First-principles data

Calculations on trigonal Eu₂H₃Cl (No. 164) with LDA yield a depth of absorption at 30.4 nm by TDDFT of 24.8 nm, a depth of absorption at 58.4 nm by TDDFT of 13.5 nm, a reflectance at 30.4 nm by TDDFT of 0.88 %, a reflectance at 58.4 nm by TDDFT of 2.8 % and a depth of absorption at 30.4 nm over that at 58.4 nm of 1.8.

With RPBE, we obtain for SrGeS2 (P21/m) (compare: mixture) a volume in RPBE of 30.95 Å³ per atom and a formation energy in RPBE of -1.191 eV per atom.

With r2SCAN+rVV10 with independent particles and HSE06's gap, at long wavelengths, we obtain for tetragonal ZrIn₂Br₆ (No. 87) a long-wave birefringence by independent particles of 0.016 and a long-wave refractive index by independent particles of 2.24.

With HSE06, we obtain for fergusonite NbYO₄ (No. 15) a static dielectric constant of 19.8.

With r²SCAN, we obtain for cubic ReMo₂V (No. 216) a formation energy of -0.19 eV/atom.

With r2SCAN+rVV10, we obtain for tetragonal AlCsTe₂ (No. 119) a formation energy of -0.94 eV/atom.

With r2SCAN+rVV10, we obtain for beta-In₂S₃ a magnetic moment of 0.00 μB/atom.

With r2SCAN+rVV10, we obtain for triclinic Pr₃CBr₅ (No. 2) a formation energy of -1.82 eV/atom.